a free-standing (001) film of 6 cation layers cut from tetragonal (P42/nmc) Hf0.5Zr0.5O2, indexed on a 3.6 × 3.6 × 5.2 Å cell, Hf and Zr in alternate planes, in-plane lattice relaxed, with areas as cut, bare; r2SCAN+rVV10 (remark: not checked against measurements; the film left that phase as it relaxed, and what it became depends on the search); slab energy in excess of the bulk crystal divided by the total area of both surfaces 1.228 J m-2; energy with respect to the bulk monoclinic (P21/c) phase 421.9 meV per cation; unsigned vacuum potential jump ΔV_vac between opposite faces 0.00 eV
unsupported (100) nanosheet comprising 8 cationic layers of t-ZrO2 (P42/nmc), indexed with a = 3.6 Å, b = 3.6 Å, c = 5.2 Å, clean slab biaxially strained by +3%; r2SCAN+rVV10 (remark: not checked against measurements; the film left that phase as it relaxed, and what it became depends on the search); surface excess energy per unit area, averaged over both sides and referenced to the equally strained crystal 1.559 J m-2; total energy referenced to the zero-strain bulk monoclinic phase (space group P21/c) 593.4 meV per cation; unsigned vacuum potential jump ΔV_vac between opposite faces 0.00 eV
free-standing (101)-oriented film of polar orthorhombic HfO2 (Pmn21, 4 cation layers thick), indexed to lattice parameters 3.4, 5.1 and 3.8 Å, clean slab, sides designated by its bulk-truncated polarization; one-shot HSE06 on r2SCAN+rVV10 orbitals and geometries (remark: not checked against measurements; the film left that phase as it relaxed, and what it became depends on the search); slab energy in excess of the bulk crystal divided by the total area of both surfaces 1.245 J m-2; energy with respect to the bulk monoclinic (P21/c) phase 644.0 meV per cation